Simulation summary

* adsorbate-free Cu(111), surface Cu atom (bonded to 9 Cu, and to Sb of the adsorbate; level with the adsorbate-free surface's top heavy atom) beside reacted SbH3 (split into H2Sb (on Cu) and H (on Cu)), coverage 1.14 per nm²: RPBE ΔSCF on r²SCAN+rVV10 geometries (remark: its lab check passed, but had no case like this; other products may be lower) Cu 2p3/2 core-level binding energy (CLBE, Fermi-level reference, aligned to one measured peak) 932.92 eV, binding energy offset of the copper 2p3/2 photoemission peak from the substrate's own peak 0.11 eV
* monoclinic gallia, Sr_Ga center, octahedral Ga site, charge -1: PBEsol (partly with r²SCAN force constants) + T-matrix (remark: not checked against measurements; the defect's scattering is probably a little low; a charged defect's resonance can depend on the cell's size) lowest resonance frequency in phonon scattering from the phase shifts, including broad resonances 2.0 THz
* initially bare TiN(100), after adsorbing 1.4 S per nm², 0.71 nm² cell: r²SCAN+rVV10 (remark: a rebuilt layer, which a real surface needn't reach) pre-modification mean Bader charge of surface Ti that becomes bonded to 1 added S 1.84 e, mean Bader charge of surface Ti bonded to 1 added S, after modification 1.88 e, average initial length of the Ti–N back bonds left unbroken by the modification, for surface Ti atoms that bond to 1 added S 2.119 Å, mean interatomic distance along intact Ti–N back bonds in the modified surface, for surface Ti binding 1 added S 2.174 Å
* 4H-SiC (space group P63mc), F on C's site next to Mg on Si's site, 4H polytype, charge -1, on the C site with 4 Si at 1.89 Å and the Si site with 4 C at 1.89 to 1.90 Å, atom: C with 3 Si at 1.81 to 1.82 Å and 1 Mg at 2.06 Å, 2.1 Å from the defect: r²SCAN ΔSCF (remark: such values missed their lab check) C 1s XPS chemical shift vs. the equivalent site in the defect-free crystal -1.62 eV, C 1s core-level binding energy shift relative to the average over C sites in the perfect crystal -1.60 eV, initial-state contribution to the C 1s core-level shift relative to the same site in the perfect crystal -1.63 eV, screening contribution to the C 1s binding-energy shift with respect to the corresponding site in the pristine crystal 0.01 eV
* reaction Ir(C2H4)2(Cp)* → Ir(C2H4)(Cp)* + C2H4* on Ir(211) precovered with 7.7 NH per nm², 1.82 nm² cell: harmonic transition-state theory on RPBE//rev-vdW-DF2 (remark: the barrier may be too high, as the path starts above the reactants' lowest state; DFT didn't follow the whole path; may be too fast, as any rise to the separated fragments isn't counted) log10 of the probability of reaction per impinging gas molecule at 300 °C, provided the layer does not block it -31.2
* aqueous species Ca(C₃H₂O₄)(OH)(H₂O)₅⁻, capped trigonal prismatic, singlet, ligand bound by 1 carboxyl O; ligand, in any protonation state: malonate: B3LYP-D4/C-PCM with 12 explicit outer waters average distance from calcium to the coordinated carboxyl oxygen 2.382 Å, d_avg(Ca–OH) 2.325 Å, average Ca–Ow bond distance 2.498 Å, nHB donated to outer-shell waters 6, nHB accepted from outer-shell waters 10
* amorphous In-Ga-Zn oxide (In:Ga:Zn = 3:2:1), O atom (bonded to 2 Ga and 1 Zn; 3.69 Å from the defect) at an O vacancy holding one H (charge -1; as H on metal; the missing O was bonded to 1 In, 1 Ga and 2 Zn; nearest metals Ga at 1.8 Å, Zn at 2.1 Å, In at 2.4 Å, Zn at 2.7 Å and Ga at 3.2 Å): LAK on r²SCAN geometries (remark: such values missed their lab check; a learned potential made the glass; it may ionize in a larger cell; metals trap two of the electrons, and in HSE06 such forms are almost never as stable as charge +1) ¹⁷O QCC (C_Q) 5.08 MHz
* amorphous In-Ga-Zn-O (In:Ga:Zn = 1:4:1), O atom (bonded to 3 Ga; 2.78 Å from the defect) at an O vacancy (charge 0; the missing O was bonded to 2 Ga and 1 Zn; nearest metals Zn at 1.3 Å, Ga at 1.5 Å, Ga at 2.9 Å, Ga at 3.2 Å and Ga at 3.3 Å): HSE06 on r²SCAN geometries (remark: such values missed their lab check; a learned potential made the glass) ¹⁷O QCC (C_Q) 6.21 MHz
* Si_Hf + V_O complex at the (010)-plane 180° domain wall in Pca2₁ orthorhombic HfO₂, with the tetragonal pattern kept and the polar layers in register, charge 0, defect at (0, 0, 0) and (0.25, -0.25, 0.25) of the non-polar parent's cell, 3-fold O site, one defect per 53 Å² of wall, wall moving with oxygen staying in its cation tetrahedron: LDA on r²SCAN+rVV10 geometries (remark: not checked against measurements; may be far too low, as this method favours a form midway through the step) DW migration barrier, defect-free, same wall area 0.191 eV
* the reaction Ni(acac)* + H* → Ni* + Hacac* on Ni/Si-terminated NiSi(010) (axes b < a < c), Hacac: acetylacetone (enol), acac: acetylacetonate: rev-vdW-DF2 (remark: this method missed its lab check; the saddle is only one stage's, and another may be higher; DFT didn't follow the whole path) activation barrier with respect to the separately adsorbed reactants 1.25 eV
* HfO2/SiO2 on Si(001), Hf atom (bonded to 6 O at 1.95 to 2.34 Å; 2.5 Å from the defect's centre; 0.6 Å into the amorphous HfO2 from the SiO2/HfO2 interface nearest the channel's upper face) at an O vacancy (charge +2; 1.6 Å into the amorphous HfO2 from the SiO2/HfO2 interface nearest the channel's upper face) in a stack: r²SCAN ΔSCF on HSE06 geometries (remark: atoms' shifts narrowly missed their lab check; one small model of the interface; includes a wider rearrangement of the stack; atoms move off their sites; the defect has rebonded away from its first site; a final state kept from drawing electrons into an empty level; the frozen core made Hf's shifts 21% too large in test molecules) core-level shift (CLS) of Hf 4f from its mean binding energy inside the pristine (defect-free) amorphous HfO₂ 0.10 eV
* bixbyite indium sesquioxide, Mg_In-Zr_In associate, in its lowest form at each charge: DD-r²SCAN (remark: not checked against measurements) (+/0) CTL above the VBM 0.90 eV, pressure coefficient of the energy separation from the VBM up to the (+1/0) level -10 meV/GPa, pressure coefficient of the (+1/0) transition level relative to the conduction band, as depth below the CBM 46 meV/GPa
* monoclinic hafnium dioxide (space group P2₁/c), In_Hf-Nb_Hf associate, charge -1, spin 1/2, about C1 symmetry, nucleus: O with 3 Hf at 2.15 to 2.26 Å and 1 Nb at 2.16 Å, 2.16 Å from the atom with the most spin: r²SCAN on HSE06 geometries (remark: in a test radical the isotropic part was over 25% off the all-electron value) ¹⁷O isotropic hyperfine coupling constant -2.15 MHz, electron–nuclear dipolar coupling constant T for ¹⁷O (A∥ = A_iso + 2T) -4.12 MHz
* gas-phase ion-pair formation e⁻ + HfCpBr2 → HfCpBr⁺ + Br⁻ + e⁻: CCSD(T)//ωB97X-D3(BJ) (remark: not checked against measurements) 0 K thermochemical threshold energy 7.82 eV
* gas-phase dissociative ionization e⁻ + Mg(OEt)2 → Mg(OEt)⁺ + OEt + 2 e⁻: CCSD(T)//ωB97X-D3(BJ) (remark: not checked against measurements; a structure keeps a stray imaginary mode) 0 K thermochemical threshold energy 11.44 eV
* adsorbate-free Mo(110), band of the C-H stretch of CH3 bonded to three Mo (the lower in wavenumber of 2 such; one mode per cell) at the reacting site after the step Pt(MeCp)Me3 → Pt(MeCp)Me2* + Me*, 1.1 nm² cell: DFT (PBEsol) (remark: other bonds also changed, which the equation doesn't show; the product may have lower forms) average length of the stretching bonds 1.143 Å
* hydrogen-terminated silicon (110) surface (one H per topmost atom) after replacing 0.8 hydrogen atoms per square nanometer with fluorine, recoil ejection of SiF from the surface, kick along the outward normal to the group SiF as a whole, which has 3 Si-Si bonds to the surface and whose Si lies 1.31 Å below the highest atom, 1.25 nm² cell at 0 K, one trajectory after a recoil of 10.1 eV: r²SCAN molecular dynamics spin magnetic moment within the atom-centered spheres of the SiF at 93.6 fs into the trajectory 0.14 μB, spin magnetic moment within the atom-centered spheres of the SiF at 120.6 fs into the trajectory 0.29 μB
* heavily doped AlP (F-43m) with 1.56% substitution of Al by Cd ([Cd] = 3.8×10²⁰ cm⁻³), periodic array of neutral dopants, at the undoped r2SCAN lattice, no spin-orbit coupling: LAK on r²SCAN geometries (remark: not checked against measurements; its carriers are neither clearly free nor bound; the valence band edge is ill-defined) calculated ⟨E⟩ − Ev of the minority-spin impurity band in the bandgap 0.09 eV, calculated minimum energy E_min of the impurity-derived minority-spin gap states (vs. VBM) 0.00 eV, calculated upper limit of the minority-spin band of impurity gap states above the valence-band maximum (VBM) 0.18 eV, in-gap impurity band (IB) occupancy for minority spin 66 %, Cd contribution to the minority-spin impurity band in the band gap 9 %, contribution from the neighbours of Cd to the impurity band in the band gap (minority spin) 35 %
* monoclinic zirconium oxide, Al_Zr-N_O associate, charge +2, at a 3-fold site of O, C1 symmetry, local vibrational mode: the only one: r2SCAN meta-GGA proportion of the vibrational mode's kinetic energy localised on the nitrogen of the defect 0.56, fractional contribution to the kinetic energy of the mode from one oxygen atom located 1.42 Å from the defect nitrogen 0.28, fractional contribution to the kinetic energy of the mode from one oxygen atom located 1.46 Å from the defect nitrogen 0.13, proportion of the vibrational mode's kinetic energy localised on the aluminum of the defect 0.02
* α-cristobalite SiO2(101) with 4.9 single silanols per nm², C atom (in C4H11N2Sb; bonded to 2 H and N) of the adsorbed product of the step O-Sb(NMe2)2* + H → O-Sb(NMe2)(NMeCH2)* + H2 (earlier: Sb(NMe2)3 binds at O-H and loses NMe2 as HNMe2), coverage 0.61 per nm²: PBEsol ΔSCF on r²SCAN+rVV10 geometries (remark: its lab check passed, but had no case like this; the product may have lower forms; less sure, as electrons probably drifted into a level that the hole pulls down; about the mean of a spin-split line) C 1s core ionization energy (relative to the vacuum level of the surface with no adsorbate, calibrated using one experimental peak) 290.30 eV
* bare TiO₂ anatase (101) surface, surface Ti atom (bonded to 5 O, and to Cl of the adsorbate; 0.8 Å below the adsorbate-free surface's top heavy atom) beside intact adsorbed HCl, coverage 0.86 per nm²: PBEsol ΔSCF on r²SCAN+rVV10 geometries (remark: its lab check passed, but had no case like this; its calibration, in a metal, may not carry over; less sure for a transition metal in a compound) Ti 2p3/2 core ionization energy (relative to the vacuum level of the surface with no adsorbate, calibrated using one experimental peak) 462.95 eV
* W(110)-(2×1)-O with O in threefold hollows at half-monolayer coverage, band of the antisymmetric C-H stretch of CH3 bonded to Si (6 modes per cell) at the reacting site after the step SiMe3(NMe2) → SiMe3* + NMe2*, 1.1 nm² cell: r²SCAN+rVV10 (remark: not checked against measurements; the product may have lower forms) per-cell infrared absorption intensity for light polarized normal to the surface 16 km/mol
* gaseous ScCp2(SH), name: bis(cyclopentadienyl)(sulfanyl)scandium: PBE0-D3(BJ)//ωB97X-D3(BJ) (remark: not checked against measurements) VIE 8.22 eV, adiabatic ionisation energy 7.66 eV, electron affinity at the fixed neutral geometry 0.33 eV, EA_adiab 0.57 eV, vertical detachment energy (VDE) of the anion 0.59 eV
* In at the coincidence interface of Mo(110) with Ru(0001), one solute atom per 1.05 nm², matched at 15:16 surface cells, rotated by 24.7°, Ru strained by 3% and 0.9%: r2SCAN meta-GGA (remark: this method missed its lab check; an idealized interface, with no sites tried inside the Ru) change in Griffith work of interfacial separation per solute atom (Rice-Wang, negative if embrittling), solute on the ruthenium fracture surface -1.34 eV, Δ(2γ_int), solute on the Ru fracture surface -0.20 J m-2
* corundum (aluminium oxide), S_O center: r²SCAN with HSE06 band edges (remark: an unsure finite-size correction; the host's gap may be too narrow) (5+/4+) CTL above the VBM 1.24 eV, (5+/4+) CTL below the CBM 6.87 eV, (4+/0) CTL above the VBM 2.03 eV, (4+/0) CTL below the CBM 6.08 eV
* an extra B atom in amorphous Ti60Ni40, mean over cells, no tunneling: RPBE + harmonic transition-state theory on rescaled r²SCAN geometries and vibrations (remark: not checked against measurements; a site's energy may be too low, if the glass itself settled; a most stable site has a host atom moved to another place, and a lower one may have been missed; the chain of hops may not join up in DFT; a learned potential made the glass; may be off by several orders of magnitude) log10 diffusivity (m²/s, 25 °C) -33.4, log10 diffusivity (m²/s, 100 °C) -28.0, log10 diffusivity (m²/s, 400 °C) -18.4
* iridium dioxide (IrO₂) (space group P4₂/mnm), vacancy-assisted vanadium migration, on Ir's site, paired with a vacancy of Ir, rich limits set by the pure elements or spontaneous vacancies, ignoring other compounds: RPBE on r²SCAN geometries (remark: the same calculation in r2SCAN missed its lab check; diffusion in real samples may be far faster) Ea for diffusion, equilibrium cv, Ir-rich 5.69 eV, Ea for diffusion, equilibrium cv, O-rich 3.86 eV
* the reaction NiCl2* → NiCl* + Cl* on Si-terminated NiSi2(111) precovered with 15.6 Si per nm², 1.15 nm² cell: harmonic transition-state theory on rev-vdW-DF2 (remark: this method missed its lab check on clean surfaces' barriers) log10 of the probability of reaction per surface impingement from the gas at 300 °C 0.0
* calcium difluoride (CaF₂) (space group Fm3̄m), La_Ca-La_Ca associate, in its lowest form at each charge: HSE06 hybrid DFT (remark: the pair may not be bound; not checked against measurements) ΔEf (q = +2, EF = E_VBM) at a hydrostatic volume change ΔV/V0 = -1.5% 184 meV, ΔEf (q = +2, EF = E_VBM) at a hydrostatic volume change ΔV/V0 = +1.5% -175 meV, formation energy relative to the unstrained crystal at -2% biaxial strain in the (001) plane, most stable orientation, defect charge +2, Fermi energy at the valence band edge 495 meV, formation energy relative to the unstrained crystal at +2% biaxial strain in the (001) plane, most stable orientation, defect charge +2, Fermi energy at the valence band edge -117 meV, formation energy at -1% strain under [110] uniaxial stress relative to the unstrained crystal, charge state +2, energetically most favourable orientation, Fermi level at the valence band maximum 62 meV, formation energy at +1% strain under [110] uniaxial stress relative to the unstrained crystal, charge state +2, energetically most favourable orientation, Fermi level at the valence band maximum -17 meV
* amorphous InGaO_x (In/Ga = 2/1), O atom (bonded to 1 In and 2 Ga; 3.12 Å from the defect) at an O vacancy holding one H (charge -1; as H on metal; the missing O was bonded to 1 In and 2 Ga; nearest metals Ga at 1.7 Å, Ga at 1.9 Å, In at 1.9 Å, In at 3.2 Å and In at 3.3 Å): LAK on r²SCAN geometries (remark: such values missed their lab check; a learned potential made the glass; it may ionize in a larger cell; metals trap two of the electrons, and in HSE06 such forms are almost never as stable as charge +1) ¹⁷O QCC (C_Q) 4.84 MHz
* Se-substitutional Sb in freestanding ML GaSe: rev-vdW-DF2 (remark: such values missed their lab check) (+/0) CTL above the VBM 0.02 eV, (+/0) CTL below the CBM 1.84 eV, ε(+1/0) vs. vacuum -5.99 eV, (0/−) CTL above the VBM 0.73 eV, (0/−) CTL below the CBM 1.13 eV, ε(0/-1) vs. vacuum -5.29 eV
* isolated Sb adatom on Al(110): transition-state theory on PBEsol with r²SCAN+rVV10's prefactor (remark: the same calculation in r2SCAN+rVV10 missed its lab check on barriers) hopping rate per path in the easiest direction at 25 °C 3.5 s⁻¹, hopping rate per path in the easiest direction at 100 °C 710 s⁻¹, hopping rate per path in the easiest direction at 250 °C 300000 s⁻¹, hopping rate per path in the easiest direction at 400 °C 8.5e+06 s⁻¹